Simulation summary

The (321) surface plane of CaAu5Al (space group I-4m2) was studied in r2SCAN, where its specific surface energy equals 0.9 J/m^2.

Within PBEsol, the (10-13) surface of Hf3GeB4 (space group P-6m2) is found to have a specific surface energy of 2.7 J/m^2.

The (0001) surface of Sc3AgSb2Te2 (space group R3m) was studied in r2SCAN, where its specific surface energy equals 0.3 J/m^2.

Within r2SCAN, the (0001) surface plane of Au3Ti8N6 (space group R3m) is found to have a specific surface energy of 1.0 J/m^2.

The (10-11) surface of CsNdTe2 (space group R-3m) was studied in r2SCAN+rVV10, where its specific surface energy equals 0.5 J/m^2.

The (100) surface of AmTe (space group Fm-3m) was studied in r2SCAN, where its specific surface energy equals 0.4 J/m^2.

Within r2SCAN, the (210) surface plane of Ti3PtN (space group Pm-3m) is found to have a specific surface energy of 2.5 J/m^2.

The (110) surface of AgTaO3 (space group C2/m) was studied in r2SCAN, where its specific surface energy equals 0.8 J/m^2.

Within r2SCAN, the (311) surface plane of ThScCu4 (space group F-43m) is found to have a specific surface energy of 1.4 J/m^2.

Within r2SCAN, the (001) surface plane of Ba2Sc2O5 (space group Cmmm) is found to have a specific surface energy of 0.9 J/m^2.

Within r2SCAN, the (10-11) surface plane of W2RuN (space group P63/mmc) is found to have a specific surface energy of 2.5 J/m^2.

Within r2SCAN, the (100) surface plane of Li3SrCaPN4 (space group P21) is found to have a specific surface energy of 1.1 J/m^2.

The (10-11) surface of RhZr2N2Se2 (space group R-3m) was studied in r2SCAN, where its specific surface energy equals 0.8 J/m^2.

Within r2SCAN+rVV10, the (101) surface plane of BaVO3Cl (space group Pnma) is found to have a specific surface energy of 0.6 J/m^2.

The (0001) surface plane of HoAl3 (space group R-3m) was studied in r2SCAN, where its specific surface energy equals 1.4 J/m^2.

Within r2SCAN+rVV10, the (111) surface plane of Ba2SiS3F2 (space group Pnma) is found to have a specific surface energy of 0.6 J/m^2.